According to r²SCAN, a neutral lanthanum-site vacancy in BeLa3CrS7 (beryllium lanthanum chromium sulfide) in P63, #173 (simulation box of 24 atoms) (remark: not the ground state; doubtful: the moment doesn't fit the electron count, so bands are partly filled on this k-mesh) has a total spin magnetic moment of the cell of 7.519 Bohr magnetons and a largest local spin magnetic moment μ_spin of 2.765 Bohr magnetons.

At the SCAN+rVV10 level, carbon incorporated on the phosphorus sublattice in Ca5 P2 Sb1 in Fmmm, #69 (on 1 of 8 sublattice sites) shows a D(E) averaged from about 0.4 eV below to about 0.4 eV above E_F of 0.269 states/eV per atom.